First-principles data

HSE06 on r2SCAN geometries predicts that a Ga atom (bonded to 5 O; 3.90 Å from the defect) at an O vacancy (charge 0; the missing O was bonded to 3 In; nearest metals In at 1.7 Å, In at 2.0 Å, In at 2.2 Å, In at 3.2 Å and In at 3.3 Å) in a-InGaO (In:Ga = 2:1) (remark: such values missed their lab check; a learned potential made the glass) has a C_Q (e²qQ/h) of ⁷¹Ga of -8.3 MHz.
r²SCAN predicts that a Ga atom (bonded to 5 O; to 4 O without the defect; 3.79 Å from the defect) at an O vacancy (charge +2; the missing O was bonded to 3 Ga; nearest metals Ga at 1.9 Å, Ga at 1.9 Å, Ga at 2.0 Å, Ga at 3.5 Å and Ga at 3.6 Å) in a-InGaO (In:Ga = 1:5) (remark: such values missed their lab check; a learned potential made the glass; the sign means little, as η is near 1) has a C_Q (e²qQ/h) of ⁷¹Ga of -6.3 MHz and an EFG asymmetry parameter η of 0.90.
r2SCAN with semicore states predicts that a Ga atom (bonded to 4 O at 1.83 to 1.87 Å) (the 2nd highest in coupling of 3 such) in a-GaZnO (Ga:Zn = 5:1) (quenched sample no. 7, free of defects) (remark: such values missed their lab check; a learned potential made the glass) has a C_Q (e²qQ/h) of ⁷¹Ga of -9.5 MHz.
HSE06 on r2SCAN geometries predicts that a Ga atom (bonded to 4 O; 3.13 Å from the defect) at an O vacancy (charge +2; the missing O was bonded to 3 Ga; nearest metals Ga at 1.9 Å, Ga at 2.2 Å, Ga at 2.6 Å, In at 2.8 Å and Ga at 3.1 Å) in a-InGaO (In:Ga = 1:2) (remark: such values missed their lab check; a learned potential made the glass; includes a lasting rearrangement of the glass) has a C_Q (e²qQ/h) of ⁷¹Ga of 26.0 MHz.
LAK on r2SCAN geometries predicts that a Ga atom (bonded to 5 O; 3.27 Å from the defect) at an O vacancy holding two H (charge 0; as two H on metals; the missing O was bonded to 3 Ga; nearest metals Ga at 1.9 Å, Ga at 2.2 Å, Ga at 2.6 Å, Ga at 2.7 Å and Ga at 2.9 Å) in amorphous Ga2O3 (remark: such values missed their lab check; a learned potential made the glass) has a C_Q (e²qQ/h) of ⁷¹Ga of 11.7 MHz.
LAK on r2SCAN geometries gives a Ga atom (bonded to 4 O at 1.81 to 1.87 Å) (the highest in coupling of 4 such) in a-GaZnO (Ga:Zn = 2:1) (quenched sample no. 6, free of defects) (remark: such values missed their lab check; a learned potential made the glass) a C_Q (e²qQ/h) of ⁷¹Ga of -13.1 MHz.
LAK on r2SCAN geometries gives a Ga atom (bonded to 4 O at 1.80 to 1.87 Å) in a-GaZnO (Ga:Zn = 1:2) (quenched sample no. 7, free of defects) (remark: such values missed their lab check; a learned potential made the glass) a C_Q (e²qQ/h) of ⁷¹Ga of 14.6 MHz.
LAK on r2SCAN geometries predicts that a Ga atom (bonded to 4 O; to 5 O without the defect; 3.75 Å from the defect) at an O vacancy (charge 0; the missing O was bonded to 2 Ga and 1 Zn; nearest metals Ga at 1.5 Å, Ga at 1.6 Å, Zn at 2.7 Å, Ga at 3.0 Å and Ga at 3.5 Å) in amorphous In-Ga-Zn oxide (In:Ga:Zn = 1:4:1) (remark: such values missed their lab check; a learned potential made the glass) has a C_Q (e²qQ/h) of ⁷¹Ga of 20.7 MHz.
LAK on r2SCAN geometries predicts that a Ga atom (bonded to 5 O; 2.29 Å from the defect) at interstitial H (charge -1; as a hydroxyl; nearest metals Ga at 2.3 Å, Ga at 2.4 Å, In at 2.8 Å, In at 3.0 Å and In at 3.1 Å) in a-InGaO (In:Ga = 3:1) (remark: such values missed their lab check; a learned potential made the glass; it may ionize in a larger cell; metals trap two of the electrons, and in HSE06 such forms are almost never as stable as charge +1) has a C_Q (e²qQ/h) of ⁷¹Ga of -15.2 MHz.
HSE06 on r2SCAN geometries predicts that a Ga atom (bonded to 4 O; 3.59 Å from the defect) at an O vacancy holding one H (charge -1; as H on metal; the missing O was bonded to 3 In and 1 Ga; nearest metals Ga at 2.0 Å, In at 2.3 Å, In at 2.3 Å, In at 2.4 Å and Ga at 2.8 Å) in amorphous phase of In-Ga-Zn-O with 2:3:1 cation stoichiometry (remark: such values missed their lab check; a learned potential made the glass; it may ionize in a larger cell; metals trap two of the electrons, and in HSE06 such forms are almost never as stable as charge +1; includes a lasting rearrangement of the glass) has a C_Q (e²qQ/h) of ⁷¹Ga of -7.9 MHz.
r²SCAN predicts that a Ga atom (bonded to 4 O; 3.00 Å from the defect) at an O vacancy holding two H (charge 0; as two H on metals; the missing O was bonded to 2 Ga and 1 Zn; nearest metals Ga at 1.8 Å, Ga at 2.1 Å, Zn at 2.1 Å, Ga at 3.5 Å and Zn at 3.7 Å) in amorphous Ga-Zn oxide (Ga:Zn = 1:1) (remark: such values missed their lab check; a learned potential made the glass) has a C_Q (e²qQ/h) of ⁷¹Ga of 8.7 MHz and an EFG asymmetry parameter η of 0.74.